* cubic RuFeCoGa (F-43m, no. 216), Pd dopant on a Co site, 1-in-8 replacement: DFT-PBEsol (remark: doubtful: two programs disagree under PBEsol) total spin magnetic moment of the cell 35.1 μB
* β-Co2As2O7(110) slab (C2/m, no. 12), film thickness 9.9 Å: DFT-HSE06 calculated VBM–CBM gap 3.80 eV
* rhombohedral AgCu3(11-20) slab (R-3m, no. 166), film thickness 5.3 Å: AM05 WF 4.13 eV
* cubic ZrIrNiAl (F-43m, no. 216): DFT (LDA) electronic density of states near the Fermi level (within about 0.2 eV) 0.661 states/eV per atom, ⟨vF⟩ 3.922 10⁵ m/s
* cubic pyrochlore Ca2Ta2O7, Si dopant on an O site (next to 4 Ca), 1-in-28 replacement: DFT-PBEsol (remark: doubtful: two programs disagree under PBEsol) maximum local spin moment 0.833 μB
* tetragonal Zr2AuAg (P4/mmm, no. 123), neutral vacant Zr site, 32-atom supercell, referenced to the pure elements: MACE-MPA-0 (machine-learned potential) ΔEf 1.75 eV
* tetragonal Cs2PtH4(100) slab (P42/mnm, no. 136), film thickness 15.2 Å: TPSS (remark: doubtful: it includes the strain energy of another functional's geometry) specific surface energy 0.15 J/m2
* monoclinic Cu2TeSe3(010) slab (Cc, no. 9), film thickness 5.7 Å: WC (remark: doubtful: the gap is so narrow that the bands may be crossed or inverted) calculated smallest direct gap 0.269 eV
* BaPt2Zn4 (P42/mnm), (100) surface, 11.8 Å film: DFT-PBEsol WF 3.94 eV
* Ti6Ga2C (P-62m), Ta substituting for Ti (14-fold site), 1 in 18: r2SCAN+D3(BJ)+SOC electronic density of states near the Fermi level (within about 0.4 eV) 0.714 states/eV per atom
* cubic Ca6SnSiO2 (Fm-3m, no. 225): MS1 formation enthalpy -1.57 eV/atom
* Ti2AlN MAX phase, Pt dopant on an Al site, 25% Pt doping: DFT-r2SCAN electronic density of states near the Fermi level (within about 0.4 eV) 0.462 states/eV per atom
* hexagonal Cr3Fe3GeAs2 (P-62m, no. 189): PET-OMat-S (machine-learned potential) volume per atom 13.1 Å^3/atom
* hexagonal Ta3S4 (P63/m, no. 176): LAK electronic density of states near the Fermi level (within about 0.4 eV) 0.361 states/eV per atom
* TaNbPd (P4/nmm): r2SCAN+SOC volume per atom 16.9 Å^3/atom
* rhombohedral LaPtNiAl (R3m, no. 160), Ga dopant on an Al site, 1-in-8 replacement: r2SCAN+SOC (remark: doubtful: it includes the strain energy of another functional's geometry) substitution energy E_sub 0.25 eV